{"formula": "GaAlF4", "sg": "#216", "xc": "DFT-PBE", "calculated least direct gap [eV]": 5.25}
{"formula": "CsTaCl6", "sg": "#148", "xc": "hybrid DFT (HSE06)", "calculated least direct gap [eV]": 4.06}
{"formula": "Li2CaMnF6", "sg": "R3", "xc": "DFT-PBE", "calculated least direct gap [eV]": 2.94}
{"formula": "Sr2AsI", "sg": "#166", "xc": "hybrid DFT (HSE06)", "calculated least direct gap [eV]": 2.27}
{"formula": "LiF", "sg": "#36", "xc": "hybrid DFT (HSE06)", "calculated least direct gap [eV]": 8.74, "density [g/cm³]": 1.93, "experimental value": "LiF (Fm-3m): band gap = 13.6 eV (direct); LiF (rock-salt, Fm-3m): density = 2.6 g/cm³"}
{"formula": "TbBiF6", "sg": "#225", "xc": "hybrid DFT (HSE06)", "remark": "4f levels left out", "calculated least direct gap [eV]": 6.80}
{"formula": "TiO2", "sg": "#229", "xc": "r2SCAN+U", "calculated least direct gap [eV]": 3.96, "experimental value": "TiO2 (anatase, I41/amd): smallest direct gap = 3.5 eV"}
{"formula": "K2SnTe5", "sg": "#140", "xc": "HSEsol", "calculated least direct gap [eV]": 1.08, "calculated band gap with spin-orbit coupling [eV]": 0.98, "density [g/cm³]": 5.12, "energy above competing phases [meV/atom]": -15, "experimental value": "density = 5.02 g/cm³ (tetragonal, X-ray density)"}
{"formula": "Sr4Ni2Mn2O11", "sg": "#166", "xc": "DFT (r2SCAN)", "calculated least direct gap [eV]": 1.13}
{"formula": "LiZnHB2O5", "sg": "P1", "xc": "hybrid DFT (HSE06)", "calculated least direct gap [eV]": 6.21, "density [g/cm³]": 3.04, "energy above competing phases [meV/atom]": 55}
{"formula": "PbHfBr6", "sg": "#163", "xc": "hybrid DFT (HSE06)", "calculated least direct gap [eV]": 3.37}
{"formula": "monoclinic Na3ScF6", "xc": "hybrid DFT (HSE06)", "calculated least direct gap [eV]": 9.18, "density [g/cm³]": 2.85, "energy above competing phases [meV/atom]": -19, "experimental value": "density = 2.87 g/cm³ (β, X-ray density, X-ray diffraction)"}
{"formula": "LuCu5S4", "sg": "#11", "xc": "hybrid DFT (HSE06)", "calculated least direct gap [eV]": 1.94, "density [g/cm³]": 5.96, "energy above competing phases [meV/atom]": 41, "experimental value": "LuCu5S4 (hexagonal Cu5RTe4 type): density = 5.6 g/cm³ (X-ray density)"}
{"formula": "NaGaGeSe4", "sg": "#82", "xc": "HSEsol", "calculated least direct gap [eV]": 3.15, "density [g/cm³]": 4.31, "energy above competing phases [meV/atom]": 22}
{"formula": "ZnAl2Se4", "sg": "#25", "xc": "HSEsol", "calculated least direct gap [eV]": 2.12, "density [g/cm³]": 4.35, "experimental value": "ZnAl2Se4 (I-4): band gap = 3.5 eV (single crystal, 298 K), density = 4.37 g/cm³ (direct experimental density, not x-ray)"}
{"formula": "Mg3Be2Te5", "sg": "P21", "xc": "hybrid DFT (HSE06)", "calculated least direct gap [eV]": 3.58}